{"compound": "AlNaPo₂", "space_group": "I-42d, #122", "method": "r2SCAN", "net magnetization [μ_B/atom]": 0.00}
{"compound": "VCuRb₂O₄", "space_group": "Pnma, #62", "method": "r2SCAN", "net magnetization [μ_B/atom]": 0.00}
{"compound": "Fe₃Ni₂Cs₅O₁₀", "space_group": "Cc, #9", "method": "r2SCAN+U", "remark": "the magnetic order is undecided", "net magnetization [μ_B/atom]": 0.00}
{"compound": "NbSe₅", "space_group": "Cmcm, #63", "method": "r2SCAN+rVV10", "net magnetization [μ_B/atom]": 0.00}